Computed values

aqueous cleavage of the Si-O bond of Si(CH=CH2)(CH3)2-OSiH3 (a cluster model of a silylated oxide or low-k film) by F⁻, 3 further explicit waters, etchant at 1 mol/L, associative path; ωB97M-V/SMD//B3LYP-D4 (remark: this method missed its lab check); gas-phase electronic part of the Gibbs energy barrier at 25 °C -31.2 kJ/mol; continuum solvation part of the Gibbs energy barrier at 25 °C 40.2 kJ/mol; zero-point part of the Gibbs energy barrier at 25 °C 12.6 kJ/mol; thermal enthalpy part of the Gibbs energy barrier at 25 °C -3.6 kJ/mol; entropic (-TΔS) part of the Gibbs energy barrier at 25 °C 64.9 kJ/mol
gas-phase reaction InCl2(NSi2H6) → InCl2 + NSi2H6, NSi2H6: disilylamido; a collision-limit estimate on CCSD(T)//PBE0-D3(BJ) (remark: not checked against measurements); log10 of an upper bound on the high-pressure rate constant in s⁻¹ (300 °C) -9.6
held-flat layered hexagonal Zn₀.₆₇Mg₀.₃₃O with S on the anion site at 2.08% occupancy, stress-free, one quasi-random Zn32Mg16O47S cell; HSE06 on r²SCAN+rVV10 geometries (remark: not checked against measurements); energy relative to the wurtzite phase 82.6 meV per formula unit
zinc-blende InP in F-43m, Ga migration by the interstitial mechanism, path: the lowest for long-range travel, charge +1; HSE06 (remark: the same calculation in r2SCAN missed its lab check); lowest principal value of the saddle's elastic dipole less the ground state's orientation average (positive if it expands the crystal) -5.9 eV; middle principal value of the saddle's elastic dipole less the ground state's orientation average (positive if it expands the crystal) 4.6 eV; highest principal value of the saddle's elastic dipole less the ground state's orientation average (positive if it expands the crystal) 4.6 eV
clean InAs (110), reaction Bi(CH3)3(g) → Bi(CH3)2* + CH3* (dissociative adsorption; Bi(CH3)2 goes to the As atom and CH3 to the In atom) at two bonded surface atoms (bare In and bare As), 1.57 nm² cell; transition-state theory on RPBE//r²SCAN+rVV10 (remark: r2SCAN+rVV10 missed its lab check on barriers; a higher saddle may lie on the way; a lower path may exist); log10 of the rate of crossing the barrier in s⁻¹ (from the gas at 1 Torr, per free site, 400 °C) -10.4; log10 of the rate of crossing the barrier in s⁻¹ (from the gas at 1 Torr, per free site, 550 °C) -8.4; log10 of the rate of crossing the barrier in s⁻¹ (from the gas at 1 Torr, per free site, 700 °C) -7.0
rutile SnO₂(110) hydroxylated to 4.7 terminal OH and 4.7 bridging OH per nm², O atom (in C2H5O; bonded to C, and to Sn of the surface; accepting 2 H bonds from O) of the adsorbed product of the step OH* + EtOH → OEt* + H2O, coverage 0.78 per nm²; r²SCAN ΔSCF on r²SCAN+rVV10 geometries (remark: its lab check passed, but had no case like this; the product may have lower forms); core-level O 1s binding energy (from the vacuum level of the adsorbate-free surface, calibrated to one measured line) 536.20 eV; core-level O 1s binding-energy shift (relative to the substrate's own line) 0.20 eV; initial-state part of the O 1s shift (relative to the substrate's own line) -0.48 eV; final-state (screening) part of the O 1s shift (relative to the substrate's own line) 0.68 eV
(0001)-oriented wurtzite-phase ZnO, surface-hydroxylated to 5.6 bridging OH groups/nm², Zn atom (in HOZn; bonded to O, and to 2 O of the surface) of the adsorbed product of the step O-ZnEt* + OH → O-Zn(OH)* + Et (earlier: ZnEt2 binds at O-H and loses Et as C2H6), coverage 0.92 per nm²; r²SCAN ΔSCF on r²SCAN+rVV10 geometries (remark: its lab check passed, but had no case like this; the slab has an unscreened polarization field; the slab's own field lowers the top's lines by roughly 0.2 eV against the substrate's; the product may have lower forms); core-level Zn 2p3/2 binding-energy shift (relative to the substrate's own line) 0.95 eV; initial-state part of the Zn 2p3/2 shift (relative to the substrate's own line) 0.82 eV
NbAs in I4₁md, No. 109, substrate-free layer, 0.69 nm thick, parallel to the (100) plane, 4 atomic layers, with 2.4 O atoms/nm² adsorbed in an ordered layer on the top face, 300 K, current along [001]; PBEsol + non-self-consistent spin-orbit coupling on rescaled r²SCAN geometries (remark: not checked against measurements; a slightly lower magnetic state may exist); ballistic conductance per width (Fermi level shifted by -0.2 eV) 1.11 G₀/nm; ballistic conductance per width (Fermi level shifted by -0.1 eV) 1.01 G₀/nm; ballistic conductance per width (Fermi level shifted by +0.1 eV) 1.45 G₀/nm; ballistic conductance per width (Fermi level shifted by +0.2 eV) 1.82 G₀/nm
Cu in Fm-3m, No. 225, substitutional-interstitial V-O pair (V on the Cu site), 108-site supercell; r2SCAN (remark: not checked against measurements; only an order of magnitude, with no vibrational entropy); log10 of the equilibrium pairing constant (the pairs' concentration over the product of the lone atoms', all per host atom, in dilute solution at 100 °C) 14.8; log10 of the equilibrium pairing constant (the pairs' concentration over the product of the lone atoms', all per host atom, in dilute solution at 400 °C) 8.5
a-InGaO (In:Ga = 1:5), O atom (bonded to 3 Ga; 3.21 Å from the defect) at an O vacancy with two H 4.2 and 7.2 Å away (charge +2; as one H on metal and a hydroxyl; the missing O was bonded to 3 Ga; the metals nearest to the vacant site are Ga at 1.9 Å, Ga at 2.2 Å, Ga at 2.3 Å, Ga at 3.0 Å and Ga at 3.0 Å); LAK on r²SCAN geometries (remark: such values missed their lab check; a learned potential made the glass); quadrupole coupling C_Q of ¹⁷O 3.83 MHz
cleavage of hydrogen from surface-bound Ni(CH₂CHCH₂)₂, with Ni(CH₂CHCH₂)(CH₂CHCH) and H both staying adsorbed, on NiAl(100) terminated by aluminum; optB88-vdW//rev-vdW-DF2 (remark: this method puts whole depositions too far uphill); reaction energy (each species adsorbed separately) -0.82 eV
H abstraction from (CH₃)₃CNH₂* to give CH₃C(CH₂)(CH₃)NH₂* and H* on Mo(110) bearing 1.7 PhEt per nm², 1.75 nm² cell, PhEt: ethylbenzene; r²SCAN+rVV10//rev-vdW-DF2 (remark: the same calculation in rev-vdW-DF2 missed its lab check on clean surfaces' barriers; the layer rearranges into a higher form than its reference, and a lower one may exist; the search may have missed a lower arrangement of the layer); activation barrier from the adsorbed reactant 0.85 eV
alpha-Al₂O₃ in R-3c, No. 167, Ni dopant on an Al site (NiAl), charge 0, spin 1/2, about C1 symmetry, nucleus: Ni with 6 O at 1.87 to 2.01 Å, part of the defect and with the most spin; HSE06 (remark: transition-metal guests' couplings missed their lab check; much of the isotropic part may be the PAW potential's error; the orbital term is left out, and may be large); principal ⁶¹Ni hyperfine value (smallest in size) -22.0 MHz; principal ⁶¹Ni hyperfine value (middle in size) 24.2 MHz; principal ⁶¹Ni hyperfine value (largest in size) 227 MHz; core-polarization part of the isotropic ⁶¹Ni hyperfine coupling 86.8 MHz
hydroxylated α-cristobalite SiO₂(101) (single silanols, 4.9 OH/nm²), surface O atom (bonded to Si, and to V of the adsorbate; 0.1 Å above the adsorbate-free surface's top heavy atom) beside the adsorbed product of the step O-VOCl2* + NH3 → O-VOCl(NH2)* + HCl (earlier: VOCl3 binds at O-H and loses Cl as HCl), coverage 0.61 per nm²; r²SCAN+rVV10 (remark: the product may have lower forms); bond length O-Si 1.63 Å; bond length O-V (to the adsorbate) 1.75 Å
Ag in Fm-3m, No. 225, migration of the Ga_Ag–V_Ag pair, path: the lowest for long-range travel; RPBE; migration barrier 0.43 eV
amorphous In-Zn oxide (In:Zn = 1:1), O atom (bonded to 4 Zn; 2.85 Å from the defect) at interstitial H (charge -1; as H on metal; nearest metals Zn at 1.6 Å, Zn at 1.7 Å, In at 3.3 Å, Zn at 3.5 Å and In at 3.6 Å); r2SCAN (remark: not checked against measurements; a learned potential made the glass; usually not the lowest form at this charge; without the cell's charged background, about 0.2 eV higher per unit of positive charge; with the core hole its sign may differ); initial-state O 1s binding-energy shift (relative to its element's mean in the defect-free film) -0.42 eV; initial-state O 1s binding-energy shift (relative to the same atom without the defect) -0.41 eV
first TS of Si-N bond scission by the HF₂⁻ ion in aqueous solution (Si(OH)₃-NH₂ cluster model of silicon nitride), 1 further explicit water, etchant at 1 mol/L, associative path; at this point: Si-F forms and H transfer; ωB97M-V/SMD//B3LYP-D4; Si-N Wiberg bond order (bond to the leaving group) 0.76; intrinsic atomic orbital charge on the central Si 1.87 e; intrinsic atomic orbital charge on the leaving N -1.03 e; Si-F Wiberg bond order (forming bond) 0.20
the reaction Zr(CH3)Cl3* → ZrCl3* + CH3* on Al-terminated D023-ZrAl3(110); RPBE//rev-vdW-DF2 (remark: this method puts whole depositions too far uphill); reaction energy (each species adsorbed separately) 0.27 eV
the aqueous oxidation of the Si-Si bond of SiH2-SiH2 in the ring SiH2(SiH2)5 (a cluster model of amorphous silicon) by H2O2, 3 further explicit waters, etchant at 1 mol/L, multistep oxidation; ωB97M-V/C-PCM//B3LYP-D4 (remark: this method missed its lab check; in ωB97M-V/SMD it lies below a neighboring minimum, so is no barrier from that side); Gibbs energy of the first transition state relative to the separated reactants (Si-O forms and 2 H transfers, 25 °C) 114.3 kJ/mol
solid C12H24B2O4 (SMILES CC1(C)OB(B2OC(C)(C)C(C)(C)O2)OC1(C)C), molecular crystal, space group P21/c, 2 formula units per primitive cell, an ordered model of a disordered crystal; rev-vdW-DF2 (remark: this method missed its lab check on differences between like compounds; this functional's sublimation energies depend on the pseudopotentials); static sublimation energy (no vibrations) 112.5 kJ/mol; sublimation enthalpy at 298 K 108.4 kJ/mol; energy to separate the crystal into unrelaxed molecules 115.9 kJ/mol; energy change of a free molecule on relaxing from its shape in the crystal -3.4 kJ/mol
amorphous In-Ga oxide (In:Ga = 2:1), In atom (bonded to 6 O; 3.88 Å from the defect) at an O vacancy (charge 0; the missing O was bonded to 1 In and 2 Ga; nearest metals In at 1.5 Å, Ga at 1.9 Å, In at 3.2 Å, Ga at 3.2 Å and Ga at 3.4 Å); LAK on r²SCAN geometries (remark: such values missed their lab check, which had only other elements; a learned potential made the glass; includes a lasting rearrangement of the glass); quadrupole coupling C_Q of ¹¹⁵In 329 MHz
RuO₂ in P4₂/mnm, No. 136, carbon trapped by the oxygen vacancy; r2SCAN (remark: not checked against measurements; run without spin, though r2SCAN would give the crystal moments); log10 of the vacancies per host atom needed to trap half of the C (100 °C) -36.5; log10 of the vacancies per host atom needed to trap half of the C (400 °C) -20.5; log10 of the vacancies per host atom needed to trap half of the C (800 °C) -13.0
monoclinic ZrO2 in P21/c, Cr on Zr's site, charge -2, spin 2, about C1 symmetry, nucleus: Cr with 4 O at 1.98 to 2.12 Å, part of the defect and with the most spin; DD-PBE0 on HSE06 geometries (remark: transition-metal guests' couplings missed their lab check; the orbital term is left out, and may be large); isotropic ⁵³Cr hyperfine coupling a 15.0 MHz; axial ⁵³Cr hyperfine coupling b (A∥ = a + 2b) -5.12 MHz
Ge(100)-(2×1), with one H on each dimer atom, etch step (*Ge)GeF3 + F(g) → *Ge• + GeF4(g) (F• breaking the last Ge-Ge back bond; once the site has reacted with 2 HF), 1.28 nm² cell; rev-vdW-DF2//r²SCAN+rVV10 (remark: not checked against measurements; its electronic state is in doubt); reaction energy (from the separated reactants to the adsorbed products, before desorption) -3.15 eV; desorption energy of the gaseous product 0.28 eV